[MVS] CoCuAl2(110) surface (space group Fm-3m, No. 225), 10.2 Å thick film: density of states within about 0.2 eV of the Fermi level = 0.581 states/eV per atom
[SG4] Zr3TaN4 (space group R-3m, No. 166), Zr_Ta×, 32-atom cell, μi = μi(pure element) (remark: doubtful: it includes the strain energy of another functional's geometry): defect formation energy = -1.73 eV
[DFT-LDA] Rb4PbBr6 (space group R-3c), neutral Br vacancy, 44-atom cell: calculated widest gap near the Fermi level = 2.375 eV, calculated gap between filled and empty levels = 0.649 eV
[PET-OMat-S (machine-learned potential)] Zr3RuFe2 (space group P4/mmm): energy of formation = -0.35 eV per atom
[r²SCAN] W3Se2Te4 (space group P-6m2), Br substituting for Se, 1 in 8 (remark: doubtful: it includes the strain energy of another functional's geometry): substitution energy = 1.35 eV
[GGA-PBEsol] Ga4NAs2Sb(100) surface (space group I-42m, No. 121), 13.8 Å thick film: work function = 4.79 eV
[r²SCAN+rVV10] Ni5O8 (space group R-3m, No. 166), Cu_i×, 26 atoms/cell (remark: doubtful): density of states within about 0.4 eV of the Fermi level = 0.210 states/eV per atom, spin polarisation near the Fermi level = 80.52 %, net spin moment of the cell = 8.999 μB, largest spin moment on one atom = 1.647 μB
[GGA-PBEsol] SrCaCu2P2(11-20) surface (space group P-3m1, No. 164), 4.0 Å thick film: surface energy = 1.10 J/m²
[HSE] Ca3Ag2Zn7 (space group R-3m) (remark: doubtful: it includes the strain energy of another functional's geometry): energy of formation = -0.22 eV per atom
[DFT-LDA] TiNiAl6(010) surface (space group C2/m, No. 12), 5.9 Å thick film (remark: doubtful: it includes the strain energy of another functional's geometry): surface energy = 1.66 J/m²
[HSE] Zr4NiZn3(110) surface (space group P4/mmm, No. 123), 6.9 Å thick film: work function = 3.99 eV
[r²SCAN] Rh2Pt4In5Sn3 (space group Pm, No. 6): density of states within about 0.4 eV of the Fermi level = 0.438 states/eV per atom, energy of mixing from RhPt2Sn4 and RhPt2In4 in the R-3m structure = -2.461 meV/atom